DFT results

| Compound | Symmetry | Method | Result |
|---|---|---|---|
| MgHfZr | P4/nmm | r2SCAN meta-GGA | ε2^inter(3 eV) 14; ε2^inter(5 eV) 5.5 |
| Sc3Ni2Si4 | C2/m | r2SCAN meta-GGA | ε2^inter(0.5 eV) 54; ε2^inter(0.75 eV) 32; ε2^inter(1 eV) 25; ε2^inter(1.25 eV) 23; ε2^inter(1.5 eV) 20; ε2^inter(2 eV) 18 |
| MgAu6Ga | P4/mmm | r2SCAN meta-GGA | ε2^inter(3 eV) 10; ε2^inter(5 eV) 5.3 |
| FeCo2Ir | Fm-3m | r2SCAN meta-GGA | ε2^inter(3 eV) 20; ε2^inter(5 eV) 6.6 |